Computed values

We ran DFT-HSE06 on the point defect Si_N in 2H-AlN (charge 0, spin 1/2, about C1 symmetry, nucleus: Al with 4 N at 1.87 to 1.90 Å, 4.84 Å from the atom with the most spin, mean of 2 alike) (remark: rough, as it's sensitive to the k-mesh; the isotropic part lacks core polarization) and found that its principal ²⁷Al hyperfine value (smallest in size) is 3.36 MHz, its principal ²⁷Al hyperfine value (middle in size) is 3.39 MHz and its principal ²⁷Al hyperfine value (largest in size) is 8.60 MHz.
We ran CCSD(T)//ωB97X-D3(BJ) on gaseous SeH(NEtMe) (name: (ethylmethylamido)hydridoselenium) (remark: not checked against measurements) and found that its vertical ionization energy is 8.93 eV, its adiabatic electron affinity (the anion is in loosely held pieces) is 0.46 eV and its anion vertical detachment energy (the anion is in loosely held pieces) is 2.54 eV.
When [Pt(H2O)4]²⁺ + C2H3O2⁻ = [Pt(C2H3O2)(H2O)3]⁺ + H2O (aqueous) (ligand, in any protonation state: acetate) is calculated with LC-ωPBE-D3(BJ)/SMD//B3LYP-D4 with no outer waters (remark: the same calculation in ωB97M-V/SMD missed its lab check; the method's mean absolute error on like measurements is 8.8 log units), the log10 of the binding constant at 25 °C is 15.5.
When the Re/o-Hf0.5Zr0.5O2/Re stack in short circuit ((001)-oriented Pca2_1 film, (0001)-oriented metal) (abrupt monodomain MFM stack, ordered alloy of 8 cation layers, hcp Re strained to the ferroelectric's lattice, P with respect to cubic fluorite) is calculated with LDA on r2SCAN+rVV10 geometries (remark: not checked against measurements; the electrode is strained by up to 5.5%), the out-of-plane electric field in the film (negative if it opposes the polarization) is 2.9 MV/cm.
We ran DFT-r2SCAN on an isolated [2-1-10] wire in vacuum, 0.8 nm in diameter, of Ru in P63/mmc, No. 194 (10-atom repeat unit, axial transport at 300 K) (remark: not checked against measurements; magnetic here, unlike the bulk, perhaps spuriously; functionals differ widely on its moments) and found that its ballistic conductance (Fermi level shifted by -0.2 eV) is 8.45 G₀, its ballistic conductance (Fermi level shifted by -0.1 eV) is 8.50 G₀, its ballistic conductance (Fermi level shifted by +0.1 eV) is 9.87 G₀ and its ballistic conductance (Fermi level shifted by +0.2 eV) is 10.1 G₀.
When N on O's site in InGaZnO4 in P2/m (Ga and Zn ordered in rows, charge 0, Cs symmetry) is calculated with RPBE at r2SCAN's lattice, the mean distance from N to 2 Ga neighbours (for the defect's N) is 1.912 Å.
We ran DFT-r2SCAN on In at the Σ9 (221)[1-10] symmetric tilt grain boundary in bcc Mo (substituting on the most compressed Mo site, one solute atom per 0.89 nm²) (remark: this method missed its lab check) and found that its segregation energy from a substitutional site in bulk Mo (negative if bound) is -0.28 eV.
When the Br–Br pair (neutral atoms, isolated) (lowest-lying state found, central collision (b = 0), energy in the centre-of-mass frame) is calculated with scalar-relativistic Hartree-Fock (remark: not checked against measurements), the distance of closest approach (at 1000 eV) is 0.617 Å and the distance of closest approach (at 3000 eV) is 0.4314 Å.
When the first transition state for Si-Ge bond cleavage by F⁻ in the SiGe cluster model SiH(GeH3)(SiH3)-GeH3 in water (3 further explicit waters, etchant at 1 mol/L, associative path; at this point: Si-F forms) is calculated with B3LYP-D4/C-PCM, the Si-Ge distance (bond to the leaving group) is 2.499 Å, the magnitude of the imaginary frequency is 41 cm-1, the Si-F distance (forming bond) is 2.043 Å and the angle between the forming bond and the bond to the leaving group is 176 degrees.
We ran LAK + Boltzmann transport with a constant mean free path on half-Heusler MgAuSn in F-43m (r2SCAN structure) (remark: the same calculation in r2SCAN missed its lab check) and found that its apparent carrier density from the size of the mean Hall coefficient at 295 K is 2.77 ×10²² cm⁻³ and its Hall mobility at 295 K per nm of mean free path is 1.89 cm²/(V s).
We ran ωB97M-V//ωB97X-D3(BJ) on gas-phase negative ion formation via e⁻ + MoI3 → MoI2 + I⁻ (remark: not checked against measurements) and found that its thermochemical threshold energy at 0 K is -0.53 eV.
When the reaction Si-O + H2 → Si-H + H-O of one molecule with one Si-O bond in a-HfSiO4 (for one representative 1.61 Å Si–O bond, attacked Si coordinated by 4 O, leaving O by 2 Si, Si–O–Si angle 136°) is calculated with r2SCAN+rVV10 (remark: a learned potential made the glass; other bonds change too; the attacked bond doesn't fully break), the zero-point correction to the reaction energy (from the free gas and the empty glass) is 0.25 eV.
When CH3CCHC(CH3)O* → CH3CCHCCH3* + O* on the Al-terminated θ-CuAl2(001) surface is calculated with harmonic transition-state theory on rev-vdW-DF2 (remark: this method missed its lab check on barriers), the log10 of the forward rate constant in s⁻¹ (200 °C) is 10.3, the log10 of the forward rate constant in s⁻¹ (300 °C) is 10.8, the log10 of the forward rate constant in s⁻¹ (400 °C) is 11.2 and the log10 of the backward rate constant in s⁻¹ (300 °C, per site at unit coverages) is -0.9.
When a C atom (bonded to 3 H and C) of intact adsorbed EtOH on bare monoclinic HfO2(-111) (coverage 0.76 per nm²) is calculated with PBEsol ΔSCF on r2SCAN+rVV10 geometries (remark: not checked against measurements), the core-level C 1s binding-energy shift (relative to C bonded to 3 H and C in gaseous EtOH) is -0.35 eV.
When the reaction SiH3* + H* → SiH2* + H2(g) (elimination from an adsorbed fragment; the group's H leaves with the other site's H) at the two atoms of one dimer (Si-SiH3 and Si-H) on 2×1-reconstructed Si(001), otherwise H-terminated (2.36 nm² supercell) is calculated with HSE06-D3(BJ)//r2SCAN+rVV10 (remark: not checked against measurements), the reaction energy (to the separated products, at the best site found) is 1.44 eV.
When aniline adsorbed on a free monolayer of MoS2, with one top S in 16 missing (adsorbed as the whole molecule, 0.72 per square nanometre) is calculated with RPBE-D3//r2SCAN+rVV10 (remark: not checked against measurements), the adsorption energy (negative if bound) is -0.67 eV.